- a single Ru adatom on bare α-Al2O3(0001), unreacted with the surface: rev-vdW-DF2 (remark: the same calculation in r2SCAN+rVV10 missed its lab check) binding energy relative to the free atom (positive = bound) 2.04 eV
- (101)-oriented alpha-cristobalite SiO₂ with 4.9 Q3 Si-OH surface sites per nm², band of the antisymmetric deformation of SiH3 bonded to O (2 modes per cell) at the reacting site before the step O-SiH3* + H2O → O-SiH2(OH)* + H2 (earlier: SiH3(NiPr2) binds at O-H and loses NiPr2 as HNiPr2), 1.6 nm² cell: PBEsol (remark: such values missed their lab check in r2SCAN+rVV10) ω_harm (intensity-weighted mean) 911 cm-1
- Ru(0001) with 1.0 Cl per nm² on its terrace, etch step *RuOCl + *Cl → RuOCl2(g) (the Ru is an adatom, and takes Cl from the terrace), 1.01 nm² cell: r2SCAN+rVV10 (remark: not checked against measurements; a higher saddle may lie on the way; the open-shell product is less sure) overall barrier height with desorption, max(Ej − Ei) for state j after state i 6.06 eV
- m-HfO₂(001) on a-SiO₂, O atom (bonded to 1 Si at 1.59 Å and 1 Hf at 1.99 Å with an angle of 130°; bonded to the added Hf; 1.9 Å into the amorphous SiO2 from the interface) at interstitial Hf (charge +4; 1.4 Å into the amorphous SiO2 from the interface) in a stack: HSE06 ΔSCF (remark: atoms' shifts narrowly missed their lab check; one small model of the interface; includes a wider rearrangement of the stack; atoms move off their sites) O 1s binding energy shift with respect to the same atom without the defect 0.37 eV
- Si(110) with top-site H termination (one H per top Si atom) and 7.2 Cl per nm² substituted for H, removal of one surface atom as SiCl4(g), 1.25 nm² cell: RPBE//r2SCAN+rVV10 (remark: not checked against measurements; an upper bound) energy of removal at the most favourable site found, using surface ligands where any are needed 2.01 eV
- amorphous mixed oxide of indium, gallium and zinc in the atomic proportions 2:3:1, Ga atom (neighbours O at 1.78, 1.80, 1.91 and 1.93 Å; nearest metal Ga at 2.95 Å; 4.72 Å from the defect) at an O vacancy (charge +1; the missing O was bonded to 1 In and 2 Ga; nearest metals Ga at 1.7 Å, In at 2.1 Å, Ga at 2.6 Å, Ga at 2.6 Å and Ga at 3.4 Å): HSE06 on r2SCAN geometries (remark: not checked against measurements; a learned potential made the glass; this method's Ga and In couplings were 30 to 70% too small in two measured radicals; the isotropic part lacks core polarization; this form is never the stable one in HSE06) ⁶⁹Ga Fermi-contact hyperfine constant 70.8 MHz, smallest-magnitude principal value of the ⁶⁹Ga hyperfine tensor 67.5 MHz, intermediate-magnitude principal value of the ⁶⁹Ga hyperfine tensor 67.9 MHz, largest-magnitude principal value of the ⁶⁹Ga hyperfine tensor 76.9 MHz
- gas-phase insertion of Ir(acac) into H₂O to form IrH(acac)(OH), acac: acetylacetonate: transition-state theory with Eckart tunneling on CCSD(T)//ωB97X-D3(BJ) (remark: the same calculation in ωB97M-V missed its lab check on rates; in ωB97M-V at 300 °C it's limited by collisions, so only an upper bound; overstated, as the saddle lies below the reactants; may be far slower at low pressure; its basis overbinds saddles with such heavy atoms, so the barrier is probably too low) log10 of the high-pressure-limit rate constant (cm³ molecule⁻¹ s⁻¹) at 100 °C -9.3, log10 of the high-pressure-limit rate constant (cm³ molecule⁻¹ s⁻¹) at 200 °C -9.2, log10 of the high-pressure-limit rate constant (cm³ molecule⁻¹ s⁻¹) at 300 °C -9.2, log10 of the high-pressure-limit rate constant (cm³ molecule⁻¹ s⁻¹) at 400 °C -9.3
- reaction RhCl(CO)2* + Si* → Rh(CO)2* + SiCl* on Si-terminated MnP-type RhSi(011) (axes b < a < c): RPBE//rev-vdW-DF2 ETS − EIS, with the reactants adsorbed separately as the initial state 0.52 eV
- reaction Ta(N(CH3)2)5(g) + 2 SiH3CH3(g) → TaSi2(s) + 5 HCN(g) + 9/2 H2(g) + 7 CH4(g): r2SCAN+rVV10//rev-vdW-DF2 (remark: this method missed its lab check, putting depositions too far uphill) ΔE_elec of reaction 5.96 eV, reaction Gibbs energy at 200 °C with all gaseous species at partial pressures of 1 bar -4.23 eV, reaction Gibbs energy at 300 °C with all gaseous species at partial pressures of 1 bar -6.08 eV, reaction Gibbs energy at 400 °C with all gaseous species at partial pressures of 1 bar -7.93 eV
- SiHBr2 adsorbed on Si-terminated C54-TiSi2(111): rev-vdW-DF2 minimum bond length from adsorbed-species silicon to surface titanium 2.59 Å, minimum Si-Si bond length between adsorbate and surface 2.85 Å, longest intra-adsorbate Br-Si bond length 2.37 Å, intramolecular Si–H bond length of the adsorbed species 1.50 Å
- gaseous HfMe2, name: dimethylhafnium: PBE0-D3(BJ)//ωB97X-D3(BJ) (remark: not checked against measurements; the spin-orbit correction may lower a closed shell slightly too much) vertical ionisation energy (VIE) 6.52 eV, first adiabatic ionization energy 6.26 eV, vertical first electron affinity 0.37 eV, adiabatic EA 0.39 eV
- pristine Mo(110) compared to a-SiO₂ with a surface OH density of 4.1 per nm², initial uptake of bis(cyclopentadienyl)dihydridomolybdenum after the inhibitor acetylacetone (enol) (100 Pa; a layer with a one-molecule gap in each cell wherever it stays), precursor at 10 Pa: transition-state theory on r2SCAN+rVV10 (no better than guessing on published processes) (remark: this method missed its lab check on sticking probabilities; first steps on ideal surfaces, not a film's selectivity; one patch of a glass that a learned potential made; the slab has a lower form; this approach missed its lab check on selectivity; uptake on Mo(110) may be too high; uptake on SiO2 may be too high) base-10 logarithm of the uptake rate on Mo(110) relative to SiO₂ at 350 °C -5.7